First-principles data

Calculations on the reaction MoCl5 → MoCl4* + Cl* at a full inhibitor layer of trichloro(propyl)silane (bound by Si(nPr)Cl3 → SiC3H7* + 3 Cl*; 1.3 per nm²) on bare W(110) (1.48 nm² cell, gas at 10 Pa) with transition-state theory on r2SCAN+rVV10 (remark: not checked against measurements; from a constrained structure, not a true saddle; other bonds change too; the inhibitors move aside, over an unknown barrier; with estimated vibrations) yield a log10(k_rev/s⁻¹) at 400 °C of 11.7. With transition-state theory on r2SCAN+rVV10, we obtain for the reaction MoF6 → MoF5* + F* on bare cubic TaN(100), distorted (cell footprint 1.54 nm², gas pressure set to 10 Pa) (remark: this method missed its lab check on sticking probabilities; a lower path may exist; a structure isn't fully relaxed; its electronic state is in doubt; the ideal slab's distortion is peculiar to this cell) a log10(k_rev/s⁻¹) at 250 °C of -12.1.